bare Rh(111), surface Rh atom (bonded to 9 Rh, and to O and C of the adsorbate; level with the adsorbate-free surface's top heavy atom; one of 2 alike) beside intact adsorbed dicobalt hexacarbonyl tert-butylacetylene, coverage 1.01 per nm² / RPBE ΔSCF on r2SCAN+rVV10 geometries (remark: its lab check passed, but had no case like this; at best metastable, as a reacted form is lower) / EB(Rh 3d5/2) (EF = 0, calibrated to one experimental line) 306.99 eV / ΔBE(Rh 3d5/2) vs. the substrate peak -0.23 eV